Relaxed structures from a DFT study of interstitial O in Bi3SbTe6 (R-3m)

They can include metastable forms and reference structures, such as a clean host or a free molecule. Learned potentials proposed many of the starting structures, and made any amorphous part.

A periodic cell (Bi18OSb6Te36, charge -2), relaxed in r2SCAN+rVV10 with forces of up to 0.21 eV/Å left:
61
Lattice="-4.3691 -2.5225 -10.4233 8.7383 5.045 -10.4233 0 -15.1351 0" pbc="T T T"
Sb 4.408 -7.591 -18.848
Bi 4.292 -0.033 -18.799
Te 4.331 -10.019 -17.125
Te 2.275 -6.329 -17.14
Te 4.417 -2.55 -17.068
Te 2.138 1.235 -17.085
Te 0.017 -12.66 -14.251
Te 4.436 2.56 -14.301
Te 2.26 -8.736 -14.206
Te -0.007 -5.081 -14.188
Te 4.367 -5.084 -14.168
Te 2.15 -1.224 -14.249
Te 6.676 -1.245 -14.202
Te 6.479 -8.764 -14.145
Sb 0.036 -15.113 -12.521
Bi -2.161 -11.357 -12.502
Bi 2.237 -11.353 -12.54
Bi 2.194 -3.761 -12.501
Bi 4.394 0.046 -12.54
Bi 6.561 3.789 -12.477
Bi 0.008 -7.61 -12.431
Sb 4.374 -7.589 -12.394
Bi -2.138 -3.751 -12.441
Bi 6.52 -3.757 -12.429
Te 2.182 -13.873 -10.74
Te 4.362 -10.099 -10.464
Te 6.545 1.262 -10.466
Te -2.114 -13.885 -10.427
Te -4.315 -10.116 -10.449
Te 0.054 -10.15 -10.428
Te -2.183 -6.305 -10.44
Te 6.554 -6.305 -10.438
Te 2.188 -6.245 -10.449
Te 0.026 -2.46 -10.423
Te 4.344 -2.444 -10.427
Te 8.719 5.033 -10.432
Bi -2.148 -8.86 -8.418
Bi 6.489 -8.879 -8.377
Bi 2.191 -8.75 -8.443
Sb -0.001 -5.002 -8.422
Bi 4.358 -4.997 -8.418
Bi -2.242 -1.297 -8.401
Bi 6.625 -1.291 -8.444
Bi 0.191 -12.781 -8.145
Bi 2.134 -1.012 -8.144
Sb 3.915 2.261 -8.089
O 2.157 1.247 -7.662
Te -2.24 -11.394 -6.694
Te 0.023 -7.48 -6.711
Te -2.143 -3.855 -6.699
Te 2.118 -3.811 -6.691
Te 4.373 -7.512 -6.649
Te 2.184 -11.086 -6.511
Te 4.599 -0.13 -6.509
Te -0.252 -0.145 -6.425
Te -0.036 -10.075 -3.77
Te 2.203 1.271 -3.824
Te 2.149 -6.288 -3.744
Te 0.018 -2.618 -3.722
Bi 0.052 -12.587 -2.018
Sb -0.015 -5.028 -1.968

A periodic cell (Bi18OSb6Te36), relaxed in r2SCAN+rVV10 with forces of up to 0.19 eV/Å left:
61
Lattice="-4.3691 -2.5225 -10.4233 8.7383 5.045 -10.4233 0 -15.1351 0" pbc="T T T"
Sb 4.362 -7.595 -18.875
Bi 4.302 -0.02 -18.821
Te 2.051 -13.936 -17.121
Te 4.341 -10.027 -17.114
Te 2.261 -6.398 -17.098
Te 4.369 -2.506 -17.013
Te -0.054 -12.662 -14.198
Te 4.364 -12.592 -14.247
Te 2.208 -8.78 -14.192
Te 6.461 -8.779 -14.205
Te 0 -5.062 -14.19
Te 4.355 -5.019 -14.228
Te 2.137 -1.192 -14.183
Te 6.599 -1.177 -14.169
Sb 0.007 -15.088 -12.478
Bi 2.177 -11.374 -12.499
Sb 4.358 -7.531 -12.495
Bi -2.182 -3.749 -12.482
Bi 2.21 -3.737 -12.454
Bi 6.535 -3.746 -12.496
Bi 4.351 0.06 -12.455
Bi -2.238 -11.353 -12.449
Bi 6.518 -11.327 -12.436
Bi -0.014 -7.633 -12.416
Te -2.203 -13.877 -10.452
Te 2.101 -13.861 -10.532
Te 4.343 -9.933 -10.549
Te -0.032 -10.089 -10.43
Te 8.726 -10.071 -10.424
Te -2.216 -6.294 -10.44
Te 2.163 -6.261 -10.439
Te 6.541 -6.291 -10.441
Te 0.044 -2.469 -10.365
Te 4.36 -2.483 -10.397
Te 8.688 -2.506 -10.394
Te 6.495 1.29 -10.392
Sb 4.273 -12.48 -8.504
Bi -0.026 -12.651 -8.356
Bi -2.238 -8.824 -8.39
Bi 2.124 -8.776 -8.362
Bi 6.502 -8.817 -8.413
Bi 4.334 -5.067 -8.423
Sb -0.062 -5.044 -8.439
Bi -2.197 -1.272 -8.368
Bi 2.191 -1.301 -8.27
Bi 6.534 -1.333 -8.237
O 3.828 0.889 -7.67
Te -2.257 -11.382 -6.687
Te 2.181 -11.302 -6.69
Te -0.042 -7.472 -6.671
Te 2.055 -3.871 -6.699
Te -2.16 -3.813 -6.682
Te -0.026 -15.139 -6.575
Te 4.339 -7.556 -6.625
Te 4.367 -0.433 -6.218
Te 2.217 -13.84 -3.817
Te -0.035 -10.067 -3.819
Te 2.081 -6.262 -3.722
Te -0.01 -2.563 -3.737
Bi -0.005 -12.594 -2.088
Sb -0.02 -4.997 -1.999

A periodic cell (Bi18OSb6Te36, charge +2), relaxed in r2SCAN+rVV10 with forces of up to 0.12 eV/Å left:
61
Lattice="-4.3691 -2.5225 -10.4233 8.7383 5.045 -10.4233 0 -15.1351 0" pbc="T T T"
Te 4.374 -5.054 -20.827
Sb 4.37 -7.428 -18.945
Bi 4.339 -0.005 -18.812
Te 2.111 -13.914 -17.111
Te 4.384 -10.021 -17.06
Te 2.272 -6.318 -17.125
Te 4.362 -2.509 -17.023
Te 4.711 2.718 -15.035
Te 0.021 -12.688 -14.15
Te 2.296 -8.912 -14.175
Te 6.572 -8.726 -14.24
Te 0.015 -5.062 -14.239
Te 4.352 -5.1 -14.185
Te 6.541 -1.131 -14.175
Te 2.13 -1.206 -14.15
O 3.749 -12.965 -13.324
Bi 6.616 3.819 -12.671
Bi -2.191 -11.358 -12.476
Bi 0.034 -7.6 -12.495
Sb 4.419 -7.607 -12.53
Bi 2.178 -3.788 -12.478
Bi 6.546 -3.743 -12.499
Sb -0.012 -0.006 -12.465
Bi -2.1 -3.774 -12.449
Bi 2.178 -11.48 -12.327
Bi 4.257 0.051 -12.327
Te -2.154 -6.336 -10.452
Te 6.548 -6.265 -10.452
Te 8.678 5.006 -10.494
Te -2.185 -13.869 -10.401
Te 0.025 -10.13 -10.434
Te 4.408 -10.091 -10.436
Te 2.182 -6.3 -10.406
Te 0.005 -2.529 -10.398
Te 4.351 -2.483 -10.441
Te 6.573 1.293 -10.434
Te 2.119 1.22 -10.33
Sb 0.12 -5.117 -8.522
Bi 2.225 -8.881 -8.376
Bi 6.539 -8.851 -8.391
Bi -2.181 -1.263 -8.393
Bi 6.531 -1.201 -8.377
Sb 4.35 2.509 -8.422
Bi -0.033 -12.606 -8.3
Bi -2.198 -8.762 -8.347
Bi 4.421 -5.098 -8.344
Bi 2.175 -1.297 -8.301
Te -2.29 -11.338 -6.666
Te 0.035 -7.49 -6.698
Te 2.145 -3.885 -6.666
Te 2.256 -11.396 -6.643
Te 4.381 -7.587 -6.598
Te -2.114 -3.811 -6.642
Te -0.026 -0.017 -6.591
Te 4.367 0.081 -6.643
Te -0.004 -10.078 -3.816
Te 2.128 -6.296 -3.762
Te 0.1 -2.56 -3.815
Te 2.25 1.297 -3.754
Sb -0.006 -4.985 -2.109
Bi 0.052 -12.552 -2.023

A periodic cell (Bi18OSb6Te36, charge -4), relaxed in r2SCAN+rVV10 with forces of up to 0.11 eV/Å left:
61
Lattice="-4.3691 -2.5225 -10.4233 8.7383 5.045 -10.4233 0 -15.1351 0" pbc="T T T"
Sb 4.391 -7.531 -18.86
Bi 4.379 0.302 -18.578
O 4.334 2.489 -18.048
Te 2.204 -6.315 -17.053
Te 4.335 -2.531 -16.991
Te 1.829 -14.069 -16.889
Te 4.343 -9.752 -16.928
Te 0.122 -5.085 -14.381
Te 4.338 2.504 -14.276
Te 0.013 -12.673 -14.206
Te 2.208 -8.783 -14.155
Te 6.517 -8.786 -14.245
Te 4.39 -5.132 -14.16
Te 2.171 -1.238 -14.223
Te 6.606 -1.259 -14.133
Bi -2.171 -11.379 -12.493
Sb 4.377 -7.564 -12.459
Bi -2.13 -3.775 -12.532
Bi 2.168 -3.756 -12.504
Bi 6.564 3.782 -12.532
Sb -0.039 -15.132 -12.407
Bi 2.226 -11.321 -12.438
Bi -0.05 -7.491 -12.424
Bi 6.596 -3.854 -12.416
Bi 4.404 0.019 -12.441
Te -2.202 -13.902 -10.458
Te -0.023 -10.067 -10.442
Te 4.414 -10.112 -10.409
Te 6.596 -6.364 -10.427
Te 2.217 -6.32 -10.439
Te -2.223 -6.215 -10.414
Te 4.376 -2.553 -10.435
Te -0.036 -2.523 -10.439
Te 2.142 1.238 -10.44
Te 6.562 1.311 -10.408
Bi -0.07 -12.665 -8.411
Bi 2.224 -8.834 -8.383
Bi -2.236 -8.729 -8.389
Sb 0.042 -5.05 -8.402
Bi 4.429 -5.132 -8.373
Bi 2.102 -1.29 -8.417
Bi 6.562 -1.235 -8.351
Sb 4.298 2.48 -8.352
Bi -2.514 -16.579 -8.181
Bi 6.832 -9.009 -8.164
Te 2.145 -11.386 -6.684
Te -2.25 -11.322 -6.725
Te 0.015 -7.509 -6.663
Te 2.17 -3.838 -6.708
Te 4.316 -0.006 -6.672
Te -0.044 -15.15 -6.624
Te 4.357 -7.6 -6.591
Te -1.914 -3.938 -6.492
Te 0.034 -9.996 -3.933
Te 2.129 -6.249 -3.754
Te 0.038 -2.585 -3.812
Te 2.269 1.311 -3.789
Bi 0.015 -12.592 -2.117
Sb 0.016 -5.032 -2.034
Te 0.056 -15.099 -0.318
Te 0.005 -7.523 -0.018

A periodic cell (Bi18OSb6Te36, charge -3, atomic moments summing to 0.6 μB), relaxed in r2SCAN+rVV10 with forces of up to 0.10 eV/Å left:
61
Lattice="-4.3691 -2.5225 -10.4233 8.7383 5.045 -10.4233 0 -15.1351 0" pbc="T T T"
Sb 4.372 -7.511 -18.864
Bi 4.353 0.3 -18.567
O 4.333 2.494 -18.039
Te 2.236 -6.312 -17.099
Te 4.361 -9.75 -16.973
Te 4.342 -2.521 -17.011
Te 1.832 -14.074 -16.913
Te 4.337 -12.628 -14.276
Te 0.096 -5.072 -14.323
Te -0.008 -12.662 -14.17
Te 6.511 -8.782 -14.238
Te 4.384 -5.132 -14.155
Te 2.147 -1.242 -14.172
Te 2.209 -8.788 -14.138
Te 6.601 -1.256 -14.13
Bi -2.184 -11.372 -12.462
Sb 4.386 -7.572 -12.456
Bi -2.147 -3.764 -12.538
Bi 2.168 -3.769 -12.467
Bi 6.56 3.785 -12.536
Sb -0.017 -15.134 -12.417
Bi 2.23 -11.329 -12.431
Bi -0.044 -7.505 -12.422
Bi 6.586 -3.851 -12.422
Bi 4.407 0.028 -12.43
Te -2.208 -13.905 -10.445
Te -0.014 -10.072 -10.435
Te 4.426 -10.112 -10.411
Te 6.603 -6.367 -10.428
Te 2.232 -6.331 -10.446
Te -2.215 -6.222 -10.424
Te -0.039 -2.526 -10.439
Te 4.375 -2.543 -10.434
Te 2.141 1.237 -10.437
Te 6.562 1.32 -10.407
Bi -0.069 -12.664 -8.403
Bi 2.235 -8.841 -8.389
Bi -2.232 -8.735 -8.393
Sb 0.054 -5.069 -8.429
Bi 4.427 -5.132 -8.385
Bi 2.101 -1.295 -8.404
Bi 6.562 -1.216 -8.376
Sb 4.286 2.476 -8.376
Bi 6.813 -9.015 -8.151
Bi -2.508 -1.447 -8.196
Te 2.159 -11.382 -6.688
Te -2.248 -11.322 -6.717
Te 0.027 -7.51 -6.689
Te 2.177 -3.848 -6.706
Te 4.325 -0.001 -6.685
Te -0.043 -15.156 -6.631
Te 4.366 -7.599 -6.596
Te -1.893 -3.949 -6.545
Te 0.025 -10.002 -3.895
Te 2.276 -13.818 -3.801
Te 0.027 -2.581 -3.811
Te 2.118 -6.249 -3.734
Bi 0.023 -12.596 -2.114
Sb 0.007 -5.02 -2.031
Te 0.049 0.027 -0.314
Te 0 -7.509 -0.023

A periodic cell (Bi18OSb6Te36, charge -1, atomic moments summing to 0.6 μB), relaxed in r2SCAN+rVV10 with forces of up to 0.36 eV/Å left:
61
Lattice="-4.3691 -2.5225 -10.4233 8.7383 5.045 -10.4233 0 -15.1351 0" pbc="T T T"
Sb 4.343 -7.581 -18.887
Bi 4.314 -0.007 -18.826
Te 2.024 1.159 -17.156
Te 4.328 -10.026 -17.122
Te 2.257 -6.366 -17.126
Te 4.364 -2.495 -17.008
Te 4.349 -12.596 -14.253
Te -0.069 -12.668 -14.205
Te 2.205 -8.768 -14.192
Te 6.455 -8.764 -14.207
Te -0.014 -5.056 -14.2
Te 4.346 -5.007 -14.209
Te 2.133 -1.204 -14.163
Te 6.591 -1.177 -14.167
Sb -0.03 -15.101 -12.493
Bi 2.162 -11.364 -12.506
Bi -2.256 -11.333 -12.451
Bi 6.533 -11.328 -12.465
Sb 4.352 -7.536 -12.482
Bi 6.525 -3.74 -12.467
Bi -0.023 -7.616 -12.421
Bi -2.151 -3.735 -12.41
Bi 2.191 -3.748 -12.432
Bi 4.355 0.059 -12.447
Te 2.065 -13.859 -10.554
Te 4.339 -9.929 -10.566
Te -2.215 -13.881 -10.455
Te 6.552 1.287 -10.457
Te -0.039 -10.108 -10.403
Te 8.705 -10.066 -10.418
Te -2.215 -6.304 -10.425
Te 2.154 -6.29 -10.414
Te 6.529 -6.287 -10.432
Te 0.028 -2.475 -10.374
Te 4.352 -2.479 -10.381
Te 8.676 -2.484 -10.387
Sb 4.257 -12.563 -8.607
Bi -2.188 -16.392 -8.38
Bi -0.046 -12.62 -8.375
Bi -2.24 -8.817 -8.37
Bi 6.481 -8.839 -8.393
Bi 4.315 -5.057 -8.405
Sb -0.046 -5.023 -8.43
Bi 2.129 -8.814 -8.35
Bi 6.478 -1.258 -8.203
Bi 2.322 -1.147 -8.152
O 4.007 0.709 -7.92
Te -2.273 -11.383 -6.677
Te 2.22 -11.406 -6.709
Te -0.036 -7.493 -6.66
Te -2.156 -3.806 -6.682
Te 2.061 -3.845 -6.698
Te -0.032 -15.128 -6.568
Te 4.327 -7.565 -6.604
Te 4.406 -0.416 -6.064
Te 2.183 -13.856 -3.8
Te -0.041 -10.061 -3.824
Te 2.107 -6.274 -3.749
Te 0.011 -2.554 -3.747
Bi -0.019 -12.576 -2.082
Sb -0.011 -4.982 -2.024

A periodic cell (Bi18OSb6Te36, charge +1, atomic moments summing to 0.6 μB), relaxed in r2SCAN+rVV10 with forces of up to 0.15 eV/Å left:
61
Lattice="-4.3691 -2.5225 -10.4233 8.7383 5.045 -10.4233 0 -15.1351 0" pbc="T T T"
Sb 4.361 -7.591 -18.866
Bi 4.313 -0.021 -18.796
Te 2.006 -13.962 -17.13
Te 4.338 -10.028 -17.099
Te 2.258 -6.401 -17.104
Te 4.375 -2.526 -16.999
Te 4.364 -12.606 -14.254
Te -0.053 -12.661 -14.196
Te 2.203 -8.768 -14.196
Te 6.466 -8.783 -14.202
Te -0.005 -5.049 -14.208
Te 4.354 -5.031 -14.236
Te 2.138 -1.194 -14.191
Te 6.603 -1.196 -14.179
Sb 0.002 -15.085 -12.478
Bi -2.237 -11.355 -12.451
Bi 2.174 -11.368 -12.51
Sb 4.357 -7.525 -12.515
Bi -2.168 -3.751 -12.463
Bi 6.538 -3.751 -12.5
Bi 2.194 -3.732 -12.46
Bi 4.347 0.043 -12.466
Bi 6.524 -11.335 -12.442
Bi -0.017 -7.627 -12.415
Te -2.189 -13.888 -10.451
Te 2.115 -13.849 -10.526
Te 4.34 -9.921 -10.54
Te -0.026 -10.084 -10.439
Te 8.724 -10.075 -10.409
Te -2.235 -6.295 -10.43
Te 2.155 -6.256 -10.441
Te 6.544 -6.302 -10.43
Te 0.055 -2.462 -10.36
Te 4.369 -2.497 -10.404
Te 8.694 -2.523 -10.39
Te 6.476 1.302 -10.381
Sb 4.267 -12.459 -8.548
Bi -2.201 -16.403 -8.363
Bi -0.038 -12.652 -8.352
Bi -2.227 -8.825 -8.382
Bi 2.125 -8.761 -8.366
Bi 6.505 -8.801 -8.39
Bi 4.325 -5.063 -8.417
Sb -0.061 -5.047 -8.436
Bi 2.196 -1.288 -8.275
Bi 6.537 -1.336 -8.244
O 3.837 0.89 -7.746
Te -2.255 -11.383 -6.676
Te 2.194 -11.307 -6.71
Te -0.039 -7.474 -6.665
Te 2.05 -3.871 -6.698
Te -2.161 -3.816 -6.671
Te -0.019 -15.139 -6.578
Te 4.33 -7.546 -6.615
Te 4.382 -0.381 -6.24
Te 2.232 -13.833 -3.793
Te -0.027 -10.08 -3.824
Te 2.066 -6.257 -3.712
Te 0.004 -2.579 -3.709
Bi -0.014 -12.594 -2.08
Sb -0.028 -5.016 -1.986

A periodic cell (Bi18OSb6Te36, charge +1, atomic moments summing to 0.6 μB), relaxed in r2SCAN+rVV10 with forces of up to 0.35 eV/Å left:
61
Lattice="-4.3691 -2.5225 -10.4233 8.7383 5.045 -10.4233 0 -15.1351 0" pbc="T T T"
Sb 4.412 -7.606 -18.851
Bi 4.315 -0.014 -18.79
Te 2.111 -13.893 -17.08
Te 4.381 -10.025 -17.089
Te 2.331 -6.344 -17.113
Te 4.373 -2.537 -17.013
Te 4.378 -12.601 -14.269
Te 0.016 -12.708 -14.18
Te 2.25 -8.784 -14.18
Te 6.492 -8.795 -14.178
Te 4.364 -5.122 -14.176
Te 0.082 -5.015 -14.152
Te 2.136 -1.258 -14.179
Te 6.6 -1.255 -14.238
Bi -2.177 -11.363 -12.481
Bi 2.215 -11.337 -12.482
Sb 4.392 -7.571 -12.46
Bi 6.597 -3.798 -12.521
Sb 0.03 0 -12.462
Bi 4.396 0.019 -12.524
Bi 6.563 3.771 -12.478
Bi 0.028 -7.574 -12.433
Bi -2.16 -3.788 -12.437
Bi 2.255 -3.763 -12.387
Te 2.21 -13.857 -10.452
Te -2.292 -6.386 -10.488
Te 6.594 -6.322 -10.452
Te 6.533 1.252 -10.454
Te -2.151 -13.913 -10.437
Te 0.002 -10.109 -10.423
Te 4.371 -10.075 -10.434
Te -4.367 -2.537 -10.425
Te 4.433 -2.503 -10.433
Te 2.152 -6.264 -10.344
Te 0.039 -2.604 -10.34
Bi 0.02 -12.659 -8.37
Sb 4.374 -12.584 -8.42
Bi -2.215 -8.9 -8.367
Bi 2.178 -8.832 -8.364
Bi 6.537 -8.813 -8.372
Sb -0.165 -5.165 -8.382
Bi 4.491 -5.048 -8.401
Bi -2.178 -1.286 -8.365
Bi 2.245 -1.178 -8.408
Bi 6.604 -1.248 -8.393
O 1.053 -4.566 -6.908
Te -2.224 -11.434 -6.657
Te 2.262 -11.396 -6.663
Te -0.071 -7.63 -6.664
Te -2.239 -3.83 -6.661
Te 4.417 0.111 -6.687
Te 4.365 -7.545 -6.611
Te 0.031 -0.038 -6.609
Te 2.648 -3.529 -6.429
Te 0.027 -10.116 -3.845
Te 2.276 1.268 -3.755
Te 2.123 -6.264 -3.748
Te 0.023 -2.625 -3.749
Bi 0.042 -12.622 -2.061
Sb 0 -5.063 -2.024
Te -0.006 -7.611 -0.036

A periodic cell (Bi18OSb6Te36, charge +1, atomic moments summing to 0.6 μB), relaxed in r2SCAN+rVV10 with forces of up to 0.24 eV/Å left:
61
Lattice="-4.3691 -2.5225 -10.4233 8.7383 5.045 -10.4233 0 -15.1351 0" pbc="T T T"
Te 4.364 2.498 -20.838
Sb 4.308 -7.577 -18.86
Bi 4.366 -0.031 -18.764
Te 4.338 -10.001 -17.084
Te 2.233 -6.336 -17.09
Te 2.127 1.226 -17.086
Te 4.388 -2.538 -16.993
Te 4.372 2.524 -14.251
Te -0.011 -12.61 -14.245
Te 2.239 -8.765 -14.192
Te 0.011 -5.029 -14.233
Te 2.127 -1.218 -14.193
Te 6.647 -1.237 -14.185
Te 6.443 -8.785 -14.134
Te 4.362 -5.108 -14.141
Sb -0.001 -15.078 -12.509
Bi -2.183 -11.316 -12.487
Bi 2.193 -11.326 -12.518
Bi -0.02 -7.532 -12.47
Bi -2.166 -3.799 -12.471
Bi 4.387 0.009 -12.491
Bi 6.559 3.76 -12.471
Sb 4.351 -7.544 -12.426
Bi 6.56 -3.765 -12.444
Bi 2.172 -3.748 -12.441
Te -0.005 -2.37 -10.509
Te 2.191 -13.854 -10.45
Te -2.198 -13.826 -10.45
Te -4.351 -10.068 -10.388
Te -0.003 -10.083 -10.438
Te 4.376 -10.117 -10.435
Te -2.176 -6.294 -10.444
Te 6.51 -6.315 -10.419
Te 4.373 -2.497 -10.411
Te 6.569 1.257 -10.419
Te 2.076 -6.258 -10.338
Bi -2.237 -16.312 -8.372
Bi -0.009 -12.634 -8.416
Bi 2.237 -8.898 -8.408
Bi 6.535 -8.832 -8.385
Bi 4.345 -5.05 -8.372
Sb -0.053 -4.813 -8.439
Bi 2.167 -1.202 -8.391
Sb 4.385 2.504 -8.418
Bi -2.199 -8.93 -8.314
Bi 6.565 -1.252 -8.345
O -0.549 -6.343 -7.238
Te -2.293 -11.456 -6.69
Te 2.256 -11.407 -6.694
Te 2.093 -3.78 -6.682
Te -2.184 -3.667 -6.672
Te 4.36 0.076 -6.654
Te -0.02 -15.107 -6.611
Te 4.372 -7.569 -6.615
Te 0.052 -8.024 -6.386
Te 2.217 -13.828 -3.766
Te 2.106 -6.243 -3.774
Te -0.001 -2.592 -3.755
Te -0.026 -10.151 -3.746
Bi 0.008 -12.665 -1.992
Sb 0.028 -5.009 -2.006

A periodic cell (Bi18OSb6Te36, charge -1, atomic moments summing to 0.6 μB), relaxed in r2SCAN+rVV10 with forces of up to 0.31 eV/Å left:
61
Lattice="-4.3691 -2.5225 -10.4233 8.7383 5.045 -10.4233 0 -15.1351 0" pbc="T T T"
Sb 4.322 -7.615 -18.796
Bi 4.345 -0.059 -18.803
Te 4.316 -10.066 -17.079
Te 2.18 -6.305 -17.089
Te 2.134 1.214 -17.129
Te 4.35 -2.556 -17.037
Te 0.064 -12.155 -14.784
Te -0.013 -5.05 -14.256
Te 4.397 2.529 -14.301
Te 6.48 -8.797 -14.174
Te 2.256 -8.705 -14.204
Te 4.354 -5.087 -14.194
Te 6.596 -1.242 -14.188
Te 2.018 -1.11 -14.14
O -0.479 -13.38 -13.011
Bi 2.149 -11.31 -12.708
Bi -2.031 -11.519 -12.615
Bi -0.032 -7.558 -12.453
Bi -2.183 -3.83 -12.463
Bi 2.163 -3.758 -12.512
Bi 6.599 -3.794 -12.496
Bi 4.342 0.022 -12.483
Bi 6.541 3.773 -12.487
Sb 4.375 -7.537 -12.421
Sb -0.119 -0.068 -12.264
Te 0.004 -10.128 -10.458
Te 4.324 -10.107 -10.489
Te 2.169 -6.295 -10.457
Te 4.366 -2.501 -10.475
Te 2.163 -13.857 -10.419
Te -4.329 -10.162 -10.449
Te -2.196 -6.364 -10.418
Te 6.538 -6.3 -10.43
Te 6.526 1.27 -10.42
Te -2.296 -13.915 -10.289
Te -0.042 -2.697 -10.294
Bi -0.035 -12.661 -8.38
Bi -2.192 -8.884 -8.373
Bi 2.158 -8.863 -8.408
Bi 6.502 -8.86 -8.443
Sb -0.028 -5.088 -8.371
Bi 4.333 -4.98 -8.444
Bi -2.214 -1.304 -8.353
Bi 6.586 -1.283 -8.434
Bi 2.152 -1.243 -8.397
Sb 4.337 2.481 -8.425
Te -2.272 -11.433 -6.656
Te 2.233 -11.4 -6.678
Te 4.385 -7.534 -6.658
Te 2.111 -3.817 -6.686
Te 4.378 0.058 -6.698
Te 0.003 -7.612 -6.635
Te -2.143 -3.885 -6.641
Te -0.016 -0.025 -6.606
Te 0.016 -10.148 -3.833
Te -0.01 -2.622 -3.752
Te 2.066 -6.292 -3.681
Te 2.227 1.249 -3.713
Bi -0.01 -12.637 -2.032
Sb -0.007 -5.076 -1.988
Te -0.001 -0.035 -0.01

A periodic cell (Bi18OSb6Te36, charge +2), relaxed in r2SCAN+rVV10 with forces of up to 0.19 eV/Å left:
61
Lattice="-4.3691 -2.5225 -10.4233 8.7383 5.045 -10.4233 0 -15.1351 0" pbc="T T T"
Sb 4.457 -7.604 -18.917
Bi 4.351 0.03 -18.788
Te 2.142 -13.866 -17.06
Te 4.37 -9.98 -17.077
Te 2.23 -6.323 -17.069
Te 4.363 -2.499 -17.016
Te -0.014 -5.411 -15.031
Te -0.002 -12.632 -14.177
Te 4.415 -12.58 -14.24
Te 2.276 -8.847 -14.19
Te 6.49 -8.764 -14.181
Te 2.126 -1.182 -14.16
Te 6.621 -1.186 -14.16
Te 4.25 -5.068 -14.15
O -0.026 -4.273 -13.345
Bi 0.004 -7.632 -12.673
Sb 0.046 -15.065 -12.508
Bi 6.592 -11.315 -12.454
Sb 4.374 -7.516 -12.458
Bi 6.515 -3.778 -12.452
Bi 4.394 0.082 -12.473
Bi -2.221 -11.36 -12.443
Bi 2.235 -11.351 -12.431
Bi 2.086 -3.668 -12.299
Bi -2.078 -3.642 -12.333
Te 0.003 -10.003 -10.506
Te -4.324 -17.628 -10.415
Te -2.204 -13.858 -10.352
Te 2.187 -13.846 -10.366
Te 4.4 -10.073 -10.421
Te -2.146 -6.257 -10.402
Te 2.16 -6.278 -10.417
Te 6.534 -6.288 -10.432
Te 4.293 -2.494 -10.429
Te 8.698 -2.524 -10.428
Te 6.562 1.287 -10.422
Te 0.019 -2.437 -10.303
Sb -0.112 -5.097 -8.486
Sb 4.371 -12.556 -8.399
Bi -2.23 -8.829 -8.378
Bi 2.173 -8.81 -8.37
Bi 4.317 -5.065 -8.435
Bi -2.192 -16.379 -8.269
Bi 0.016 -12.594 -8.344
Bi 6.515 -8.805 -8.328
Bi 2.198 -1.176 -8.286
Bi 6.561 -1.215 -8.323
Te -2.282 -11.364 -6.678
Te -0.035 -7.491 -6.697
Te 0.003 -15.066 -6.554
Te 2.253 -11.343 -6.649
Te 4.346 -7.542 -6.612
Te -2.115 -3.828 -6.647
Te 2.13 -3.814 -6.608
Te 4.397 0.13 -6.623
Te -0.049 -10.053 -3.82
Te 2.08 -6.347 -3.779
Te 2.258 -13.79 -3.737
Te 0.128 -2.549 -3.704
Bi -0.011 -12.562 -2.079
Sb -0.002 -5.013 -2.037

A periodic cell (Bi18OSb6Te36, charge +2), relaxed in r2SCAN+rVV10 with forces of up to 0.11 eV/Å left:
61
Lattice="-4.3691 -2.5225 -10.4233 8.7383 5.045 -10.4233 0 -15.1351 0" pbc="T T T"
Te 4.375 -5.062 -20.825
Sb 4.372 -7.42 -18.954
Bi 4.338 -0.011 -18.813
Te 4.381 -10.037 -17.053
Te 2.272 -6.321 -17.122
Te 2.097 1.211 -17.12
Te 4.361 -2.509 -17.023
Te 4.719 2.724 -15.072
Te 0.034 -12.694 -14.153
Te 2.297 -8.911 -14.173
Te 6.562 -8.738 -14.231
Te 0.015 -5.059 -14.24
Te 4.351 -5.099 -14.191
Te 2.132 -1.195 -14.155
Te 6.539 -1.13 -14.171
O 3.849 2.221 -13.26
Bi 6.597 3.807 -12.641
Bi -2.182 -11.358 -12.485
Bi 0.034 -7.599 -12.5
Sb 4.422 -7.604 -12.532
Bi -2.107 -3.776 -12.453
Bi 2.184 -3.78 -12.483
Bi 6.546 -3.744 -12.502
Sb -0.009 -0.006 -12.467
Bi 2.193 -11.48 -12.322
Bi 4.262 0.069 -12.324
Te -2.157 -6.336 -10.451
Te 6.546 -6.269 -10.452
Te 8.652 4.991 -10.514
Te -2.189 -13.873 -10.401
Te 0.024 -10.13 -10.437
Te 4.4 -10.085 -10.432
Te 2.176 -6.295 -10.401
Te 0.001 -2.53 -10.399
Te 4.35 -2.485 -10.439
Te 6.573 1.285 -10.432
Te 2.112 1.218 -10.336
Sb 0.132 -5.119 -8.527
Bi 2.218 -8.879 -8.367
Bi 6.533 -8.852 -8.39
Bi -2.175 -1.258 -8.392
Bi 6.529 -1.209 -8.368
Sb 4.346 2.506 -8.421
Bi -0.036 -12.603 -8.307
Bi -2.196 -8.762 -8.348
Bi 4.424 -5.093 -8.347
Bi 2.177 -1.3 -8.309
Te -2.29 -11.34 -6.669
Te 0.032 -7.489 -6.696
Te 2.145 -3.882 -6.667
Te 2.252 -11.397 -6.644
Te 4.379 -7.587 -6.598
Te -2.133 -3.802 -6.629
Te -0.03 -0.021 -6.596
Te 4.365 0.077 -6.644
Te -0.005 -10.078 -3.82
Te 2.131 -6.296 -3.767
Te 0.087 -2.563 -3.805
Te 2.245 1.294 -3.758
Sb -0.003 -4.984 -2.109
Bi 0.046 -12.556 -2.03
